Within r2SCAN, NaLuGe in No. 194 is found to have a net spin moment of 0.00 μB per atom. Li5MgSbTe2 in P-3m1 was studied in r2SCAN+rVV10, where its net spin moment equals 0.00 μB per atom. spinel trizirconium tetranitride was studied in r2SCAN, where its net spin moment equals 0.00 μB per atom. Sr2MnS3 in No. 31 was studied in r2SCAN, where its net spin moment equals 0.00 μB per atom. Co15Ni2Pd in No. 189 was studied in r2SCAN, where its net spin moment equals 1.58 μB per atom. Within r2SCAN, YTiN in No. 35 is found to have a net spin moment of 0.04 μB per atom. Within r2SCAN, LiSc2TaN4 in No. 61 is found to have a net spin moment of 0.00 μB per atom. Within r2SCAN, Ca2YP in P4/nmm is found to have a net spin moment of 0.02 μB per atom. Within r2SCAN+U, CoThCl6 in C2/c (remark: the magnetic order is undecided) is found to have a net spin moment of 0.38 μB per atom. Zr2CuGe2 in No. 12 was studied in r2SCAN, where its net spin moment equals 0.00 μB per atom. Ga3Ge2 in No. 12 was studied in r2SCAN, where its net spin moment equals 0.00 μB per atom. CuPt2ScO6 in No. 134 was studied in r2SCAN, where its net spin moment equals 0.00 μB per atom.